Compound	Space group	Case	Theory	Result
orthorhombic CaPtAs	Pmc21	(110) facet, d_slab = 11.7 Å	PBEsol	ionization potential 3.80 eV
orthorhombic Co4Ni3	Immm	(110) facet, d_slab = 8.0 Å	PBEsol	electronic DOS in a window of about ±0.2 eV centered on the Fermi energy 1.191 states/eV per atom; spin polarization near the Fermi level -76.49 %; largest local spin magnetic moment μ_spin 1.817 μ_B
monoclinic LiMgCl2Br	P21/m	V_Li^0 defect, 30 atoms per supercell	vdW-DF-cx	total spin moment ms of the cell 0.916 μ_B; largest local spin magnetic moment μ_spin 0.191 μ_B
tetragonal ScTa4Fe5	P4/mmm	(110) facet, d_slab = 4.3 Å	PBEsol	electronic DOS in a window of about ±0.2 eV centered on the Fermi energy 1.104 states/eV per atom; spin polarization near the Fermi level -12.42 %; largest local spin magnetic moment μ_spin 0.489 μ_B
rhombohedral InGaF6	R-3	(11-20) facet, d_slab = 7.8 Å	HISS	ionization potential 12.20 eV
Ru2RhCoAl4	R3m	(11-20) surface, 10.4 Å film	PBEsol	mean nearest-neighbour distance 2.505 angstrom; vertical distance between the film's topmost and bottommost nuclei 8.355 angstrom; smallest interatomic separation 2.457 angstrom
orthorhombic Ru2PtCuAl2	Cmmm	(010) facet, d_slab = 12.6 Å	r2SCAN	electronic DOS in a window of about ±0.2 eV centered on the Fermi energy 0.829 states/eV per atom
YTi2Co3	P4/mmm	(110) surface, 8.4 Å film	PBEsol	surface energy σ 1.67 J m⁻²